First-principles data

gallium nitride, Al(Ga)-F(i), charge 0, spin 1/2, about Cs symmetry, nucleus: Ga with 4 N at 1.94 to 1.95 Å, 1.94 Å from the atom with the most spin, mean of 2 alike by DD-PBE0 on HSE06 geometries (remark: this charge is never the stable one) -> CQ(⁶⁹Ga) 18.3 MHz, net unpaired spin inside the atomic Voronoi polyhedron -0.005 electrons
β-Ga2O3 [C2/m], Ca on Ga's site next to a vacancy of Ga, charge -1, spin 1/2, on the Ga site with 4 O at a mean 1.84 Å and the Ga site with 6 O at a mean 2.00 Å, about C1 symmetry, nucleus: Ga with 5 O at 1.87 to 2.05 Å, 3.85 Å from the atom with the most spin by PBEsol on HSE06 geometries -> CQ(⁶⁹Ga) 27.9 MHz, net unpaired spin inside the atomic Voronoi polyhedron 0.002 electrons